DFT results

Crystal & Symmetry & Case & Theory & Remark & Result & experiment \\
\hline
rutile MoO$_{2}$ & #136 & - & r2SCAN+U & - & heat of formation -2.05 eV/atom & formation enthalpy = -130 kcal/mol (tetragonal, TiO2 type, 298 K) \\
diopside-type MgCaGe$_{2}$O$_{6}$ & - & substitutional Al on the Ge site & r2SCAN with HSE06 band edges & further charges may be stable & number of unpaired electrons in the +2 charge state 1; number of unpaired electrons in the 0 charge state 1; number of unpaired electrons in the -1 charge state 0.00 & - \\
NiCa$_{2}$O$_{4}$ & #139 & (101) surface plane, a half layer of NiO termination above O & r²SCAN & - & direction-averaged surface stress (tensile positive) 0.3 N/m & - \\
wurtzite ZnS & - & substitutional Fe on the Zn site & r2SCAN with HSE06 band edges & - & number of unpaired electrons in the +1 charge state 5; number of unpaired electrons in the 0 charge state 4; number of unpaired electrons in the -1 charge state 3 & - \\
Na3La2(BO3)3 & Amm2 & (010) surface, ending in LaB over O, from the bulk band edges & HSE06 & - & E$_{vac}$ − E$_{CBM}$ -0.71 eV & - \\
c-Zr$_{3}$N$_{4}$ & - & substitutional C on the N site, in equilibrium with the phases into which the crystal would decompose & r2SCAN with HSE06 band edges & - & charge-state +1 formation energy (E$_{F}$ at the VB maximum) 3.28 eV; charge-state 0 formation energy (E$_{F}$ at the VB maximum) 4.76 eV; charge-state -1 formation energy (E$_{F}$ at the VB maximum) 4.78 eV & - \\
SrFe$_{3}$O$_{13}$P$_{3}$ & #11 & (10$\bar{1}$) surface plane, SrO termination above P & r2SCAN+U & - & outward relaxation of surface O atoms relative to the slab center 0.12 Å; outward relaxation of surface Sr atoms relative to the slab center -0.24 Å & - \\
CuPt$_{3}$La$_{2}$Si$_{4}$ & #115 & (001) surface plane, La termination above Si and, on the other side, Pt termination above 2 Si & r²SCAN & - & mean surface energy γ 1.70 J m-2; average of the principal surface stresses (mean of both faces, tension positive) 1.2 N/m & - \\